Computed values

SevenNet-l3i5 (machine-learned potential) predicts that TiNbVSn [F-43m] has an enthalpy of formation of -0.08 eV per atom.
hybrid DFT (HSE06) gives the (11-20) Sc2C surface [No. 164] (6.6-Å-thick slab) (remark: doubtful: it includes the strain energy of another functional's geometry) a surface energy σ of 1.62 J m-2.
PBEsol+DMFT predicts that Ni7Zn3 [No. 12] has a calculated Eg of 0.00 eV.
hybrid DFT (HSE06) predicts that As14AuTe20 [R3] has a calculated E_LUMO − E_HOMO of 0.000 eV.
DFT-LDA gives delta-Al3Ni2 [P-3m1] (remark: doubtful: it includes the strain energy of another functional's geometry) an enthalpy of formation of -0.66 eV per atom. In the lab, it shows a formation enthalpy of -282.6 kJ/mol (δ).
hybrid DFT (HSE06) predicts that Fe2Pd3Ni7 [No. 65] (remark: doubtful: it includes the strain energy of another functional's geometry) has an energy of mixing ΔE_mix (reference states: Fe5Ni7 and Pd5Ni7, both in space group Cmmm) of -62.57 meV/atom.
rev-vdW-DF2 gives Ti3V3Pt2 [R32] an electronic density of states near the Fermi level (within about 0.4 eV) of 0.913 states/eV per atom and an energy of mixing ΔE_mix (reference states: Ti3Pt and V3Pt, both in space group Pm-3n) of -23.91 meV/atom.
rVV10 gives Pt4SSe2Te5 [P3m1] an electronic density of states near the Fermi level (within about 0.4 eV) of 0.389 states/eV per atom.